Computed values

aluminum nitride, (S_{N}–Sc_{Al}) defect complex, charge 0, spin 1/2, about Cs symmetry, nucleus: N with 4 Al at 1.87 to 1.91 Å, 5.34 Å from the atom with the most spin
functional: r2SCAN on HSE06 geometries
quadrupole coupling eQVzz/h of ¹⁴N: 0.36 MHz
net spin on the atom (in its Voronoi cell): 0.006 electrons